Calculated properties

Q: What does PBE0-D3(BJ)//ωB97X-D3(BJ) give for gaseous Ru(PF3)3 (name: tris(trifluorophosphine)ruthenium) (remark: not checked against measurements; a ground state's spin is unsure)?
A: The ionisation energy (vertical) is 8.44 eV, the adiabatic ionization energy is 7.30 eV, the EA_v is 1.87 eV and the electron affinity (adiabatic) is 2.54 eV.

Q: What does PBE0-D3(BJ)//ωB97X-D3(BJ) give for the gas-phase dissociative ionization e⁻ + NbO → Nb + O⁺ + 2 e⁻ (remark: not checked against measurements)?
A: The thermochemical reaction threshold ΔE(0 K) is 21.16 eV.

Task: estimate the r2SCAN ΔSCF on r2SCAN+rVV10 geometries result for a C atom (in C9H21HfO3; bonded to 3 H and C; one of 6 alike) of the adsorbed product of the step O-H* + Hf(OiPr)4 → O-Hf(OiPr)3* + iPrOH on hydroxylated monoclinic HfO₂ (-111) facet with 2.3 terminal OH and 2.3 μ-OH groups per nm² (surface coverage 0.76 nm⁻²) (remark: its lab check passed, but had no case like this; the product may have lower forms).
Answer: C 1s XPS peak position on a binding-energy scale zeroed at the adsorbate-free surface's vacuum level and calibrated with one measured line 289.92 eV

Q: What does HSE06 on r2SCAN geometries give for an In atom (bonded to 6 O; 2.81 Å from the defect) at an O vacancy holding two H (charge +2; as one H on metal and a hydroxyl; the missing O was bonded to 3 Ga; nearest metals Ga at 1.6 Å, Ga at 2.1 Å, Ga at 2.7 Å, Ga at 2.9 Å and In at 3.4 Å) in a-InGaZnO₄ obtained at a quenching rate of 3 K ps⁻¹ (remark: such values missed their lab check, which had only other elements; a learned potential made the glass; includes a lasting rearrangement of the glass)?
A: The C_Q (e²qQ/h) of ¹¹⁵In is -183 MHz.

Q: What does B3LYP-D4/C-PCM give for the seventh intermediate in the aqueous cleavage of the Si-N bond of Si(NH2)F2-NHSiH3 (a cluster model of silicon nitride) by water (helped by H3PO4) (3 further explicit waters, etchant at 1 mol/L, associative path; at this point: adduct)?
A: The length of the Si–N bond to the leaving group is 1.969 Å.

Task: estimate the HSE06 on r2SCAN geometries result for an O atom (bonded to 3 In and 1 Zn; 3.88 Å from the defect) at interstitial H (charge +1; as a hydroxyl; nearest metals Ga at 2.4 Å, Zn at 2.6 Å, In at 2.6 Å, Ga at 3.1 Å and Ga at 3.5 Å) in amorphous oxide with a metal composition of In:Ga:Zn = 1:1:4 (remark: such values missed their lab check; a learned potential made the glass).
Answer: C_Q (e²qQ/h) of ¹⁷O 2.81 MHz

Q: What does PBEsol on r2SCAN geometries give for the model's 9 Al atoms bonded to six O in the amorphous Al2O3 in a stack of amorphous Al₂O₃ layer contacted on both sides by W(110) (remark: atoms' shifts narrowly missed their lab check; one small model of the interface; the stack has a lower, rebuilt form; the shift's zero is unsure by a few tenths of an eV; the frozen core made Al's shifts 12% off in test molecules)?
A: The average Al 2p binding energy shift without final-state screening, with zero at the mean line in amorphous Al₂O₃ at a distance of 3 to 5.5 Å from the metal is 0.00 eV, the lowest initial-state Al 2p chemical shift referenced to the mean peak position in amorphous Al₂O₃ between 3 and 5.5 Å from the metal is -0.58 eV and the maximum initial-state Al 2p binding energy minus the mean value in the amorphous Al₂O₃ layer 3–5.5 Å from the metal is 0.66 eV.

Q: What does HSE06 on r2SCAN geometries give for GaAs (space group F-43m) doped with Ge to 1.4×10²¹ cm⁻³ (6.25% substitution of Ga) (periodic charge-neutral doping, pristine r2SCAN lattice constants, SOC not included) (remark: this method missed its lab check; the sampled k-points may miss some valleys)?
A: The increase in the absorption threshold energy on adding the same number of electrons to the undoped host in jellium is 0.875 eV, the optical mass of the pristine host at the same free-electron density with compensating jellium is 0.233 mₑ and the bare plasma energy of the jellium-doped host at the same electron density is 2.85 eV.

Q: What does r2SCAN + SOC + Boltzmann transport with a constant mean free path give for MoCo₂B₄ in Immm, No. 71 (structure optimized with r2SCAN, axes chosen so that c > b > a) (remark: not checked against measurements)?
A: The transverse orbital magnetoresistance Δρ/ρ at Bλ = 100 T nm (averaged over three axes) is 0.74 %, the transverse orbital magnetoresistance Δρ/ρ at Bλ = 1000 T nm (averaged over three axes) is 25 %, the longitudinal orbital magnetoresistance Δρ/ρ at Bℓ = 100 T nm, averaged over three axes is 0.31 % and the longitudinal orbital magnetoresistance Δρ/ρ at Bℓ = 1000 T nm, averaged over three axes is 11 %.

Task: estimate the ωB97M-V//ωB97X-D3(BJ) result for the gas-phase ion-pair formation e⁻ + CF3OCF3 → CF3OCF2⁺ + F⁻ + e⁻ (parent molecule: bis(trifluoromethyl) ether) (remark: not checked against measurements).
Answer: thermochemical reaction threshold ΔE(0 K) 10.12 eV

Task: estimate the r2SCAN-D4//ωB97X-D3(BJ) result for the gas-phase dissociative ionization e⁻ + Rh(MeCp)(CO) → Rh(CO)⁺ + MeCp + 2 e⁻ (remark: not checked against measurements; a ground state's spin is unsure).
Answer: thermochemical reaction threshold ΔE(0 K) 10.98 eV

Q: What does r2SCAN+rVV10 give for tetragonal (P42/nmc) HfO2 with Al on 12.5% of the cation sites and compensating vacancies on 3.12% of the O sites, with the dopants filling adjacent cation planes in turn, normal to the polar phase's a axis (no applied stress or strain, modeled with a Hf₂₈Al₄O₆₂ cell) (remark: the tetragonal cell is distorted, and is tetragonal only on average)?
A: The density (ρ) is 9.740 g/cc.

Task: estimate the LDA result for Al₀.₇₅Sc₀.₂₅N in the NaCl (B1) structure with 12.5% titanium on the metal sites and compensating metal vacancies on 4.17% of them (relaxed lattice parameters and positions (zero stress), one Al₂₈Sc₁₂Ti₆N₄₈ SQS, no configurational averaging) (remark: not checked against measurements).
Answer: unit-cell edge length a 4.161 Å

Task: estimate the LAK result for LaPdP in P6₃/mmc, No. 194 (r2SCAN lattice parameters and atomic positions).
Answer: specific Sharvin conductance, (0001) plane 0.0511 ×10¹⁵ S/m², specific Sharvin conductance, (10-10) plane 0.107 ×10¹⁵ S/m², specific Sharvin conductance, (11-20) plane 0.106 ×10¹⁵ S/m² and specific Sharvin conductance, (10-11) plane 0.0999 ×10¹⁵ S/m²

Task: estimate the HSE06 on r2SCAN geometries result for an O atom (bonded to 1 In and 2 Ga; 3.01 Å from the defect) at an O vacancy holding one H (charge -1; as H on metal; the missing O was bonded to 1 In and 2 Ga; nearest metals Ga at 1.4 Å, In at 1.9 Å, Ga at 2.1 Å, In at 3.4 Å and Ga at 3.5 Å) in amorphous oxide with a metal composition of In:Ga:Zn = 1:4:1 (remark: such values missed their lab check; a learned potential made the glass; metals trap two of the electrons, and in HSE06 such forms are almost never as stable as charge +1).
Answer: C_Q (e²qQ/h) of ¹⁷O 4.47 MHz

Task: estimate the r2SCAN+rVV10 result for a surface Ti atom (bonded to 8 Si, and to N of the adsorbate; 0.1 Å below the adsorbate-free surface's top heavy atom) beside reacted N2O (split into N2 (on Ti) and O (on Si and Ti)) on bare TiSi₂ (001) substrate (C54 phase) (surface coverage 0.64 nm⁻²) (remark: the thin slab distorts; the surface is metastable, as it has a lower form; other products may be lower).
Answer: d_min(Ti–Si) 2.52 Å, longest Ti-Si bond distance 2.85 Å and interatomic distance of the Ti-N bond (substrate to adsorbate) 2.13 Å